DFT results

CsZr12Si12Te8Se4I (Cmmm, #65) by r2SCAN+rVV10 → mean atomic volume 22 A^3/atom
RuPtBi6 (Pmn2_1, #31) by r²SCAN → mean atomic volume 28 A^3/atom
Ti2Au2Zn (I4/mmm, #139) by r²SCAN → density ρ 11.32 g/cc, formation energy ΔEcp relative to the most competing phases 24 meV/atom, cohesive energy (E_coh) 3.94 eV/atom, N(EF) 0.49 per eV per atom
Bi3Al5O12 (Ia-3d, #230) by r2SCAN+rVV10 → magnetization M 0.0 μB/atom
Be2NiAl2GeO8 (Pmc21) by r2SCAN+U → density ρ 4.59 g/cc, formation energy ΔEcp relative to the most competing phases 19 meV/atom
PbCd14Te16 (P-42m), (001) surface by r2SCAN+rVV10 → ionisation energy 4.9 eV
NaAgBeSiS4(301) surface (I-4, #82) by r²SCAN → surface energy γ 0.5 J m⁻²
Sm4(HO2)(SeO3)4(OH)3·4H2O (P1, #1) by r2SCAN+rVV10 (remark: 4f moments left out) → magnetization M 0.0 μB/atom
Y12O12(CN2)4TeSe (P2_1/m, #11) by r²SCAN → incompressibility 123 GPa
CaCu5V2O12 (P2, #3) by r²SCAN → ΔEf -1.6 eV/atom
NiFe2Si2O8 (P2_1/c, #14), element: O, u: Fe 3.5 by r2SCAN+U with 3.5 eV on Fe → formation energy of a surface O vacancy 2.65 eV
Ti8TaW11N20(10-3) surface (Pm, #6) by r²SCAN → surface energy γ 2.6 J m⁻²
Ag2HgGeTe4(110) surface (Pmn2_1, #31) by r2SCAN+rVV10 → ionisation energy 5.0 eV
Sr3Bi4O9 (P1, #1) by r2SCAN+rVV10 → density ρ 7.01 g/cc, formation energy ΔEcp relative to the most competing phases 31 meV/atom, cohesive energy (E_coh) 4.63 eV/atom
Ni3InSnS2 (C2/m, #12) by r²SCAN → magnetization M 0.0 μB/atom
BaOsF6 (R-3, #148) by r²SCAN (remark: the magnetic order is undecided) → magnetization M 0.2 μB/atom
Ti2TaO6 (P42/mnm) by r²SCAN → incompressibility 231 GPa
CoPdPt (P3m1), (0001) surface, slab: large by RPBE → DFT (RPBE) adsorption energy for O* 2.05 eV
Ag2Pt3TiSe6 (P-3m1, #164) by HSE06 → calculated lowest direct bandgap 0.74 eV
Ba2Sc8Mg7Zr16C19 (P-3m1, #164) by r²SCAN → magnetization M 0.0 μB/atom
Zr2As (I4/mmm, #139) by r2SCAN+rVV10 → density ρ 7.29 g/cc, formation energy ΔEcp relative to the most competing phases 39 meV/atom, cohesive energy (E_coh) 6.04 eV/atom, N(EF) 0.61 per eV per atom
Li2MgSiSe4 (I-4, #82) by r²SCAN → incompressibility 37 GPa
chalcopyrite beryllium silicon nitride(110) surface by r²SCAN → surface energy γ 2.7 J m⁻²
half-Heusler MgPdSb (F-43m, #216) by r²SCAN → mean atomic volume 21 A^3/atom
K4Y5Bi4Se2 (P-3m1, #164), NM calculation by r2SCAN+rVV10 → density ρ 4.63 g/cc, cohesive energy (E_coh) 3.86 eV/atom, N(EF) 0.243 per eV per atom
U3Hf5C8(001) surface (C2/m, #12) by PBEsol → work function φ 2.4 eV
Hf9C4N6 (P-1, #2) by r²SCAN → ΔEf -1.6 eV/atom
Sc2Fe2RuAl(011) surface (Cmcm, #63) by r²SCAN → surface energy γ 1.9 J m⁻²
K2HfO3 (P6_3/mcm, #193) by r²SCAN → mean atomic volume 15 A^3/atom
Zr32BC24N7 (Pmmm, #47) by r²SCAN → density ρ 6.68 g/cc, formation energy ΔEcp relative to the most competing phases 13 meV/atom, cohesive energy (E_coh) 7.56 eV/atom, N(EF) 0.18 per eV per atom
HfZrGe2SbTe (P4/nmm) by r2SCAN+rVV10 → formation energy ΔEcp relative to the most competing phases 12 meV/atom, N(EF) 0.21 per eV per atom
Cd4B6O13 (I-43m) by r²SCAN → magnetization M 0.0 μB/atom